According to the RPA on formation and cohesion (on r²SCAN's orbitals), SrCaO2 in P4/mmm has an atomisation energy per atom within the random phase approximation (RPA) of 5.09 eV atom⁻¹ and a formation energy from exact exchange plus RPA correlation (EXX+RPA) of -3.09 eV atom⁻¹.
At the DFT-r2SCAN level, orthorhombic FeAlCrO4 in Imma shows a site magnetic moment (max.) of 3.23 Bohr magnetons, a magnetization of 0.17 T and an energy change from FM to the most stable non-FM ordering of -52 meV per magnetic atom.
At the HSE06, on r²SCAN's cells level, Hf2(CN2)N2 in P-3m1 shows a HSE06 band gap pressure coefficient of 14 meV per GPa and a derivative of the HSE06 energy gap with respect to ln V of -2.64 eV.
At the DFT-r2SCAN level, tetragonal Ti5Pd4P4 in I4/m shows a net spin moment of 0.0 μB/atom.
According to PBEsol+DMFT at 600 K with a fixed double counting, paramagnetic, cubic Y12Co6Ga in Im-3 has a gap in the paramagnetic DMFT spectral function of 0.0 eV, a DMFT quasiparticle mass enhancement m*/m_b of 1.18, an electronic specific heat coefficient γ per formula unit from dynamical mean-field theory of 42.2 mJ/(mol K²), a largest single-axis instantaneous local moment from dynamical mean-field theory of 1.42 Bohr magnetons and a largest dynamically screened local magnetic moment along a single axis in the paramagnetic phase (DMFT) of 0.15 Bohr magnetons.
According to DFT-r2SCAN, trigonal HfTa3C2 in P-3m1 has a net spin moment of 0.0 μB/atom.
At the optB86b-vdW level, Ge2Se3 in R-3m shows a mean atomic volume of 22 A^3/atom.
At the DFT-HSE06 level, rhombohedral Ba3Ti4O9 in R-3m shows an E (HSE06) of 162 GPa, a G_HSE06 of 62 GPa, a HSE06 bulk modulus of 134 GPa and a specific Young's modulus of 27.9 GPa cm³/g.
At the r²SCAN+D4 level, the (10-1) face of triclinic P4O7Se in P-1 shows a γ_surf of 0.1 J m-2.
At the DFT-r2SCAN level, Ti6Pd7Al16 in Fm-3m shows a net spin moment of 0.0 μB/atom.
According to DFT-HSE06, trigonal NdOsI in P-3m1 (remark: 4f levels left out) has a computed band gap of 0.0 eV.
According to DFT-r2SCAN, D022 TaPd3 in I4/mmm has a bulk modulus B_0 of 231 GPa.
At the r²SCAN with spin-orbit coupling in second variation level, SrFe4Sb12 in Im-3 shows an orbital magnetic moment of the most magnetic atom (r2SCAN) of 0.057 Bohr magnetons.
According to DFT-r2SCAN, CuHg2BS4 in I-4 has a net spin moment of 0.0 μB/atom.
At the DFT-r2SCAN level, tetragonal Hf2NbTe2 in I4/mmm shows a r2SCAN logarithmically averaged phonon energy ħω_log of 13.4 meV, an intrinsic London penetration depth calculated with r²SCAN of 66 nm, a coherence length ξ of the defect-free superconductor calculated with the r2SCAN functional of 3383 nm and a λ⟨ω²⟩ (r2SCAN) of 97 meV².
According to PBEsol+DMFT at 600 K, double perovskite Ca2FeWO6 has a proportion of the DMFT states at the poorer bandgap edge belonging to one kind of magnetic ion of 6 %.